HSE12 run on V2GaC in P63/mmc, +1% biaxial strain in the (0001) plane finished: average volume per atom = 12 Å³/atom
DFT-LDA run on N3I in Cmc2_1, at 4 GPa finished: average volume per atom = 16 Å³/atom